First-principles data

When the point defect V<sub>Si</sub>[0] (next to 2 Ge, 1 Si and 1 Sn) in Sn<sub>3</sub>Ge<sub>4</sub>Si<sub>5</sub> (space group P1) (24-atom supercell) is calculated with HSE06, the DOS within ~0.4 eV of E<sub>F</sub> is 0.156 states/eV per atom.